First-principles data

According to HSE, the (001) facet of AuCu2 intermetallic [I4_1/amd] (slab thickness = 17.2 Å) (remark: doubtful: it includes the strain energy of another functional's geometry) has a surface energy of 1.11 J/m2.
According to HSE, the (11-20) facet of barium gold silicide BaAu3Si [R3m] (slab thickness = 10.1 Å) has a calculated band gap of 0.00 eV.
According to vdW-DF3-opt2, arsenopyrite-type rhodium diantimonide has a calculated band gap of 0.00 eV.
At the GGA-PBEsol level, Co incorporated on the Cr sublattice in strontium chromium nickel phosphide SrCrNiP2 [I-4m2] (substituted fraction x = 1/5) shows a substitution energy of -0.39 eV.
At the BEEF-vdW level, FeCo2Ga [Fm-3m] shows a largest spin moment on one atom of 2.743 μB.
According to HSE12+SOC, a thin film exposing the (100) face of strontium gold phosphide SrAuP (film thickness ~8 Å, plane indexed on the ordered lattice, Hg replacing the outermost Au atoms) (remark: doubtful: this k-mesh is coarse for a metal) has a work function of 3.15 eV.
According to r2SCAN+SOC, S incorporated on the C sublattice in molybdenum platinum carbide Mo2PtC [P-3m1] (substituted fraction x = 1/9) (remark: doubtful: it includes the strain energy of another functional's geometry) has a substitution energy of 1.98 eV.
According to LDA+U, CuIrS2 [P21/m] has a mean electron mass of 0.33 m_e.
At the HSE level, a neutral As-on-Ga antisite (site 4 of 4) in InGa4NAs4 [Cm] (cell size N_atoms = 30) shows a calculated gap between filled and empty levels of 0.000 eV.
At the HSE06+D3(BJ) level, Li incorporated on the Zn sublattice in ordered Cd0.5Zn0.5I2 [P-4m2] (substituted fraction x = 1/4) shows a calculated widest gap near the Fermi level of 3.249 eV and a calculated gap between filled and empty levels of 0.000 eV.
According to GGA-PBEsol, a neutral vacancy on the Zn sublattice (site 1 of 3) in Y2Au4Zn5 intermetallic [Fmmm] (33-atom cell, chemical potentials of the pure elements) has a defect formation energy of 1.14 eV.
According to r2SCAN+D3(BJ), the barium gold tin sulfide BaAu2SnS4 [C222_1] has a calculated widest gap near the Fermi level of 1.329 eV and a calculated gap between filled and empty levels of 1.329 eV.
At the HSE level, the (001) surface of AuAlS2 [C2/c] (8.8 Å film) shows a calculated band gap of 2.88 eV.
At the r2SCAN+SOC level, a neutral Zr self-interstitial in Zr4Ag intermetallic [I4/mmm] (Zr-rich case, periodic cell with 25 atoms) shows a defect formation energy of 3.91 eV.
According to GW (G0W0 from r2SCAN), the (11-20) facet of lithium titanium nitride Li2TiN2 [P-3m1] (slab thickness = 4.6 Å) has a calculated band gap of 2.81 eV.
According to rev-vdW-DF2, the (100) facet of magnesium molybdenum silicide MgMo2Si2 [P4/mbm] (slab thickness = 13.2 Å) (remark: doubtful: it includes the strain energy of another functional's geometry) has a surface energy of 2.45 J/m2.